DFT results

α-cristobalite SiO2(101) with 4.9 F per nm², after adsorbing 2.5 HF per nm², 1.63 nm² cell by r2SCAN+rVV10 (remark: a rebuilt layer, which a real surface needn't reach; from a provisional projection) => pre-modification mean ICOHP of the back bonds to Si that survive, at surface O that becomes bonded to 1 added H -9.18 eV, back-bond strength as mean ICOHP after modification, intact O–Si bonds of surface O bonded to 1 added H -9.41 eV
monoclinic HfO2 (P21/c), C on O's site, threefold O site, charge -2, no free-carrier scattering, 1e20 defects/cm³, 300 K, relaxation-time approximation by r2SCAN + T-matrix and Boltzmann transport (remark: this method missed its lab check on dopants that give free carriers; the defect's scattering is probably a little low; the host's anharmonic force constants fit less well than usual) => phonon frequency at 50% thermal conductivity accumulation 2.2 THz, mean free path below which phonons carry 50% of the heat 38 nm
gas-phase dissociation TaCl3(NMe2) → TaCl2(NMe2) + Cl by r2SCAN-D4//ωB97X-D3(BJ) (remark: not checked against measurements; a ground state's spin is unsure) => dissociation energy at 0 K 4.68 eV
Rh(CH2CHCHCH2)Cp adsorbed on Rh(111) by rev-vdW-DF2 (remark: this method missed its lab check on binding energies; some starts fell apart, so it may be short-lived) => Gibbs adsorption energy within the harmonic approximation at 200 °C and 10 Pa -1.53 eV, Gibbs adsorption energy within the harmonic approximation at 300 °C and 10 Pa -1.25 eV, Gibbs adsorption energy within the harmonic approximation at 400 °C and 10 Pa -0.98 eV
2D SnS (monolayer, SnS prototype), at +2% strain along the armchair axis with the other axis held, uniform polarization reversal at fixed lattice by r2SCAN+rVV10 (remark: not checked against measurements) => polarisation switching barrier 131.07 meV per 4-atom cell
Mg-W co-doped wurtzite AlN with 25% Mg and 8.33% W on the cation sites, zero stress, one Al32Mg12W4N48 special quasirandom structure (SQS), single-domain by r2SCAN+rVV10 (remark: this method missed its lab check) => piezoelectric charge constant d33 10.8 pm/V, piezoelectric charge constant d31 -3.9 pm/V, piezoelectric charge constant d15 -3.0 pm/V, d33,f piezo coefficient of a clamped thin film (c-axis direction) 7.46 pm/V
2H-MoS2 (P63/mmc), Ag on Mo's site, with the pure elements as reservoirs by HSE06 (remark: a hybrid suits this metal reservoir poorly; not checked against measurements) => formation energy with the Fermi level at midgap 7.22 eV, ground-state defect charge for EF − EV = Eg/2 -1 e, formation energy E_f of the defect with charge 0 for a Fermi level at the top of the valence band 7.40 eV, formation energy E_f of the defect with charge -1 for a Fermi level at the top of the valence band 7.94 eV, formation energy E_f of the defect with charge -2 for a Fermi level at the top of the valence band 9.09 eV
atomic F adsorbed on Cu(100), with half a layer of Cl in fourfold hollows (c(2×2)), 0.99 adsorbates per nm² by rev-vdW-DF2 (remark: not checked against measurements) => adsorption energy (negative if bound) -3.27 eV, adsorption energy using one-half the total energy of free F2 as the zero -2.09 eV
2×1-reconstructed Si(100) slab with both atoms of every dimer singly Cl-terminated, C atom (in C7H6O; bonded to 3 C) of reacted benzaldehyde (inserted into a surface Si-Si bond), adsorbate coverage of 0.85 per nm² by r2SCAN+rVV10 (remark: other products may be lower) => minimum bond distance r_min(C–C) 1.39 angstrom, largest bond length d(C–C) 1.50 angstrom, height above the topmost non-hydrogen atom of the adsorbate-free surface 0.9 angstrom
gaseous RuCl(NH2)⁺, quartet, cation of: amidochlororuthenium by r2SCAN-D4//ωB97X-D3(BJ) (remark: the doublet is spin-contaminated, so the true gap may differ much) => electronic spin-state splitting E_doublet − E_quartet 0.38 eV
O3 adsorbed on bare β-Si3N4(0001), coverage 0.67 per nm², reacted: split into O (on Si) and O2 (on N and Si), 1 O-O bond opened by r2SCAN+rVV10 (remark: not checked against measurements; the surface is metastable, as it has a lower form; other products may be lower) => adsorption energy with surface reaction, referenced to the gas-phase molecule (exothermic negative) -5.44 eV
self-trapped holes (a peroxide at charge +2) in amorphous In-Ga-Zn oxide (In:Ga:Zn = 2:1:1), on atoms within a few Å of an O site at the top of the valence band, originally bonded to Zn at 1.98 Å, In at 2.15 Å, In at 2.17 Å, In at 2.32 Å by HSE06 (relaxed in HSE06) (remark: a learned potential made the glass; not checked against measurements, and a related check on crystals missed; one site in one model; a lower form of another sort isn't counted) => effective Hubbard correlation energy U of the defect -1.22 eV
NH3 on clean ZrN(100), coverage 0.73 × 10¹⁴ cm⁻², molecular state by vdW-DF2 (remark: the program warned about an electronic state) => shortest N(adsorbate)-Zr(surface) bond length 2.50 angstrom
one H2O molecule on free-standing monolayer h-BN with a triangular nine-atom hole (six B and three N) whose 9 rim atoms each carry one H by HSE06-D3(BJ) on r2SCAN+rVV10 geometries (remark: r2SCAN+rVV10 missed its lab check on the few such cases measured; the top lies outside the opening, and another way may avoid it; partly strain, at r2SCAN+rVV10's lattice constant) => barrier to pass through the sheet from its deepest physisorption well 0.19 eV, barrier from the energy minimum inside the pore to the highest point along the translocation pathway 0.189 eV
TiF adsorbed on Al-terminated γ-TiAl(110) by rev-vdW-DF2 (remark: this method missed its lab check) => E_form (ref. Ti(s), HF(g), H2(g)) -1.64 eV
amorphous oxide with a metal composition of In:Ga:Zn = 1:1:2, Zn atom (bonded to 4 O at 1.93 to 2.05 Å) (the lower in coupling of 2 such), defect-free, melt-quenched sample 5 by r2SCAN with semicore states (remark: such values missed their lab check; a learned potential made the glass) => C_Q(⁶⁷Zn) -14.9 MHz
gas-phase dissociative attachment (e + SeO2(OH)2 → OH + SeO2(OH)⁻) by ωB97M-V//ωB97X-D3(BJ) (remark: not checked against measurements) => thermochemical threshold at 0 K -1.14 eV
solid Nb(acac)(OMe)4, molecular crystal, space group Pbca, 8 formula units per primitive cell, hypothetical packing copied from the Ta analogue by r2SCAN-D4//rev-vdW-DF2 (remark: the same calculation in rev-vdW-DF2 missed its lab check on differences between like compounds) => ΔE_sub (static, no vibrations) 117.0 kJ/mol, heat of sublimation at 298 K (approximated as static energy − 2RT) 112.0 kJ/mol, change in D4 dispersion energy on sublimation (static, gas minus crystal) 61.3 kJ/mol
Bi-doped Si (Fd-3m, 2.3×10²⁰ cm⁻³, 0.463 at.% substitutional Bi), periodic dopants in the neutral charge state, lattice vectors of the r2SCAN-relaxed undoped host, spin-orbit effects omitted by LAK on r2SCAN geometries (remark: not checked against measurements) => doping-induced shift of the lowest level of the split conduction band edge -0.057 eV, lowest-sublevel spectral weight of the split conduction band minimum (CBM) 46 %, shift with doping of the next-to-lowest level of the split conduction band minimum (CBM) -0.013 eV, unfolding weight of the second CBM sublevel in order of increasing energy 50 %
bare p(2×2)-reconstructed Si0.5Ge0.5(100) surface with buckled dimers, recoil ejection of Ge from the surface, kick along the outward normal to the Ge atom, which has 1 Ge-Ge and 2 Ge-Si bonds to the surface and lies 0.01 Å below the highest atom, 1.22 nm² cell at 0 K by r2SCAN (remark: Bader's method divides the host's own bonds unreliably) => Bader charge on the kicked Ge atom before the kick 0.01 e, avg. Bader charge (bonded Ge neighbors, pre-kick) -0.13 e, avg. Bader charge (bonded Si neighbors, pre-kick) 0.07 e
bare NiSi(010), in the setting Pnma, whose b is the shortest axis, surface Ni atom (bonded to 5 Si, and to Hf of the adsorbate; 0.2 Å below the adsorbate-free surface's top heavy atom) beside intact adsorbed HfCl4, coverage 0.89 per nm² by RPBE ΔSCF on r2SCAN+rVV10 geometries (remark: its lab check passed, but had no case like this; the thin slab distorts; the surface is metastable, as it has a lower form; its calibration, in a metal, may not carry over) => Fermi-referenced Ni 2p3/2 XPS binding energy calibrated to a single measured peak 853.78 eV
gaseous Cu(acac)(N2), name: (acetylacetonato)(dinitrogen)copper by PBE0-D3(BJ)//ωB97X-D3(BJ) (remark: not checked against measurements; the ion is at best metastable) => EA (adiabatic) -0.09 eV, anion vertical detachment energy 0.53 eV
amorphous oxide with a metal composition of In:Ga:Zn = 3:1:2, In atom (with a share of the trapped electrons; neighbours O at 2.05, 2.14, 2.15 and 2.37 Å; nearest metal In at 2.82 Å; 5.1 Å from the defect) at interstitial H (charge -1; as a hydroxyl; nearest metals Zn at 2.3 Å, In at 2.4 Å, In at 2.7 Å, In at 2.8 Å and In at 3.0 Å) by LAK ΔSCF on r2SCAN geometries (remark: not checked against measurements; a learned potential made the glass; metals trap two of the electrons, and in HSE06 such forms are almost never as stable as charge +1; includes a lasting rearrangement of the glass; without the cell's charged background, about 0.2 eV higher per unit of positive charge) => EB(In 3d) − ⟨EB(In 3d, defect-free film)⟩ -0.38 eV
AlN (aluminium nitride), Ge dopant on a N site, net magnetization 2 μB (q = +1), 1 μB (q = 0) by HSE06 (remark: the carrier changes its orbital on the way; from an extrapolated curve; such barriers missed their lab check, and real ones can be far lower) => classical thermal barrier for electron capture from the 1D configuration-coordinate model, starting charge state +1 2.00 eV, classical hole capture barrier at charge 0 from the configuration coordinate diagram 1.19 eV
O interstitial near the amorphous Al2O3/amorphous InGaZn4O7 interface, 1.4 Å into the amorphous Al2O3 from interface 2, bonded to 2 Al + 1 In at charge +1, bonded to 2 Al + 1 In at charge -2, Fermi level at the VBM of amorphous InGaZn4O7, against O2 molecules by HISS (remark: one site in one model; the defect moves or rebonds away from this site; not checked against measurements) => formation energy for a defect charge of +1 -0.15 eV, formation energy for a defect charge of 0 1.15 eV
gas-phase insertion reaction of SiF2 with Zn(CH3)2 giving Zn(SiF2CH3)(CH3) by PBE0-D3(BJ)//ωB97X-D3(BJ) (remark: the same calculation in ωB97M-V missed its lab check on activation energies) => ΔH‡ (298 K, singlet path, vs. separated reactants) -14.6 kJ/mol
H interstitial near the amorphous HfO2/amorphous InGa3Zn2O8 interface, within amorphous InGa3Zn2O8, 4.9 Å off interface 1, attached to 1 O in charge state q = +1, to 1 Ga and 1 Zn in charge state q = -1 by r2SCAN (remark: one site in one model; a charge may be bound only by the small cell; its depth differs with its charge; the same calculation in HSE06 missed its lab check) => effective U for charge state 0 -4.01 eV
bare Mo(110) vs. amorphous Si3N4, NH2 and NH densities 4.3 and 4.3 nm⁻², initial uptake of bis(cyclopentadienyl)dihydridomolybdenum with no inhibitor, p_precursor = 10 Pa by transition-state theory on r2SCAN+rVV10 (no better than guessing on published processes) (remark: this method missed its lab check on sticking probabilities; first steps on ideal surfaces, not a film's selectivity; one patch of a glass that a learned potential made; the slab has a lower form; this approach missed its lab check on selectivity; uptake on Mo(110) may be too high) => log10 of the relative uptake rate on Mo(110) versus Si3N4 at 150 °C 21.8, log10 of the relative uptake rate on Mo(110) versus Si3N4 at 250 °C 18.7, log10 of the relative uptake rate on Mo(110) versus Si3N4 at 350 °C 16.6
the asymmetric 46.4° grain boundary (12 -11 5)/(16 -3 -5) (Σ29) in fluorite CoSi2 by LAK + Landauer transport (remark: the same calculation in r2SCAN missed its lab check on pure metals' clean boundaries; a lower structure may exist) => Sharvin-corrected specific resistance 2.13 fΩ m², mean electron reflectivity seen from the (12 -11 5) grain 63.4 %, mean electron reflectivity seen from the (16 -3 -5) grain 62.6 %, Landauer conductance per unit area 0.2958 ×10¹⁵ S/m²
gaseous PH(OH)⁻, anion of: hydrido(hydroxo)phosphorus by ωB97M-V//ωB97X-D3(BJ) => spin multiplicity of the ground state 1
amorphous indium-zinc oxide (1:3 In:Zn), Zn atom (bonded to 4 O; 2.34 Å from the defect) at an O vacancy holding one H (charge +1; as H on metal; the missing O was bonded to 1 In and 3 Zn; nearest metals In at 1.9 Å, Zn at 2.0 Å, Zn at 2.0 Å, Zn at 2.3 Å and Zn at 3.4 Å) by r2SCAN (remark: not checked against measurements; a learned potential made the glass; includes a lasting rearrangement of the glass; without the cell's charged background, about 0.2 eV higher per unit of positive charge; with the core hole its sign may differ) => Zn 1s XPS binding energy shift (initial-state approximation) referenced to the mean of all Zn sites in the defect-free film 0.26 eV, Zn 1s binding energy shift in the initial-state approximation, relative to the same atom without the defect 0.01 eV
substrate-free ZrO2 film 3 cation layers thick, cut parallel to the (101) plane of the tetragonal P42/nmc crystal, lattice allowed to relax in the film plane, areas evaluated as cut, nothing adsorbed, axes of the 3.6 × 3.6 × 5.2 Å cell by one-shot HSE06 on r2SCAN+rVV10 orbitals and geometries (remark: not checked against measurements; the film left that phase as it relaxed, and what it became depends on the search; the k-mesh can miss a band edge) => ionisation energy I (mean of top and bottom faces) 8.33 eV, depth of the conduction band minimum below the vacuum level, averaged over both faces 2.77 eV, calculated VBM–CBM gap (counting any surface states) 5.57 eV